We ran rev-vdW-DF2 on the band of the bend of OH bonded to C and Hf (mixed with the wag of CH2 bonded to C and O; twist of CH2 bonded to C and O; the higher in wavenumber of 2 such; one mode per cell) at the reacting site after the step O-HfCl3* + glycol → O-HfCl2(OCH2CH2OH)* + HCl (earlier: HfCl4 binds at O-H and loses Cl as HCl) on (101)-oriented alpha-cristobalite SiO2 with 4.9 Q3 Si-OH surface sites per nm² (1.6 nm² cell) (remark: such values missed their lab check in r2SCAN+rVV10; the product may have lower forms) and found that its harmonic wavenumber is 1156 cm-1.
When a loss peak (mostly the bend of NH bonded to two Si) in the infrared difference spectrum (after less before, reacting groups only, field normal to the surface, 20 cm-1 line width) of the step O-H* + SiMe3(NMe2) → O-SiMe3* + HNMe2 on β-Si3N4(0001) with 6.0 OH and 6.0 NH per nm² (1.5 nm² cell) is calculated with r2SCAN+rVV10 (remark: such values missed their lab check in r2SCAN+rVV10; the product may have lower forms), the harmonic wavenumber is 1199 cm-1.
We ran r²SCAN on a boron–manganese defect pair (B_Ga–Mn_Ga) in wurtzite GaN (P63mc, hexagonal) (charge +1, C1 symmetry, local vibrational mode: the 9th highest of 10, in a phonon gap) (remark: its lab check passed, but had no case like this) and found that its harmonic wavenumber is 431 cm-1, its harmonic wavenumber (¹⁰B in place of ¹¹B at the defect's B) is 434 cm-1 and its harmonic wavenumber (¹⁵N in place of ¹⁴N at an N 1.67 Å from the defect's B) is 425 cm-1.
We ran r2SCAN+rVV10 on the band of the rock of NH2 bonded to two Ru (2 modes per cell) at the reacting site after the step N2H4 → NH2* + NH2* (N2H4 dissociates at its N-N bond) on clean Ru(0001) (1.0 nm² cell) (remark: such values missed their lab check in r2SCAN+rVV10; the product may have lower forms) and found that its harmonic wavenumber (intensity-weighted mean) is 643 cm-1 and its harmonic wavenumber with D in place of H is 477 cm-1.
When the band of the bend of OH bonded to Ga and In (the 2nd highest in wavenumber of 4 such; one mode per cell) at the reacting site after the step O-H* + O-WF5* → (O)2WF4* + HF (earlier: WF6 binds at O-H and loses F as HF) on a-InGaZnO4 with 6.9 surface OH sites per nm² (1.2 nm² cell) is calculated with r2SCAN+rVV10 (remark: such values missed their lab check in r2SCAN+rVV10; one small patch, and a learned potential made the glass; the product may have lower forms), the harmonic wavenumber is 1063 cm-1 and the harmonic wavenumber with D in place of H is 790 cm-1.
When the band of the symmetric C-H stretch of CH3 bonded to C (2 modes per cell) at the reacting site after the step O-H* + GaEt3 → O-GaEt2* + C2H6 on hydroxylated monoclinic HfO2(-111), with 2.3 terminal OH and 2.3 bridging OH per nm² (1.3 nm² cell) is calculated with PBEsol (remark: such values missed their lab check in r2SCAN+rVV10; the product may have lower forms), the harmonic wavenumber (intensity-weighted mean) is 2901 cm-1.
When the band of the antisymmetric N-H stretch of weakly hydrogen-bonded NH2 bonded to Al (2 modes per cell) at the reacting site after the step N-H* + N-Hf(NH2)3* → (N)2Hf(NH2)2* + NH3 (earlier: HfCl4 binds at N-H and loses Cl as HCl, then NH3 replaces the grafted group's Cl with NH2, releasing HCl (three times)) on saturated AlN(10-10) with one Al–NH2 bond per topmost Al and one N–H bond per topmost N (0.9 nm² cell) is calculated with PBEsol (remark: the product may have lower forms), the harmonic wavenumber (intensity-weighted mean) is 3484 cm-1.
We ran PBEsol on the band of the Si-Cl stretch of Cl bonded to Si (one mode per cell) at the reacting site after the step BCl3(g) → BCl2* + Cl* (at the two atoms of one dimer (bare Si and bare Si)) on otherwise H-passivated Si(001)-(2×1) surface (2.4 nm² cell) (remark: the product may have lower forms) and found that its harmonic wavenumber is 515 cm-1.
When C on Al's site next to La on Al's site in α-Al2O3 (R-3c) (charge +1, C1 symmetry, local vibrational mode: the 2nd highest of 3) is calculated with RPBE at r2SCAN's lattice (remark: its lab check passed, but had no case like this), the harmonic wavenumber is 1375 cm-1.
We ran rev-vdW-DF2 on the band of the C-H stretch of CH3 bonded to N (the highest in wavenumber of 3 such; 3 modes per cell) at the reacting site after the step Hf(NMe2)4 → Hf(NMe2)3* + NMe2* on bare Ge(100), with buckled dimers (p(2×2)) (1.3 nm² cell) (remark: the product may have lower forms) and found that its harmonic wavenumber (intensity-weighted mean) is 2882 cm-1.
We ran PBEsol at r2SCAN's lattice on an oxygen–silicon defect pair (O_As–Si_Ga) in zinc-blende GaAs (charge +2, Cs symmetry, local vibrational mode: the 2nd highest of 4) and found that its harmonic wavenumber (64-site cell, one k-point) is 387 cm-1.
When the band of the bend of CH bonded to two C and Ta (mixed with the C-C stretch of CH bonded to two C and Ta; bend of CH bonded to two C and two Ta; the higher in wavenumber of 2 such; one mode per cell) at the reacting site after the step RuCp2 → Ru(C5H5)* + C5H5* on bare Ta(110) (1.2 nm² cell) is calculated with PBEsol (remark: such values missed their lab check in r2SCAN+rVV10; the product may have lower forms), the harmonic wavenumber is 1269 cm-1.
We ran PBEsol on the band of the umbrella of CH3 bonded to N (one mode per cell) at the reacting site after the step NMe2* → MeN=CH2* + H* (earlier: NMe2 is adsorbed alone) on clean Mo(110) (1.1 nm² cell) (remark: such values missed their lab check in r2SCAN+rVV10; the product may have lower forms) and found that its harmonic wavenumber is 1355 cm-1.
When the band of the up-and-down vibration of H bonded to three Rh (one mode per cell) at the reacting site before the step NMe2* + H* → HNMe2 (earlier: HNMe2 dissociates at a bond to H) on clean Rh(111) (1.0 nm² cell) is calculated with PBEsol (remark: such values missed their lab check in r2SCAN+rVV10), the harmonic wavenumber is 1132 cm-1.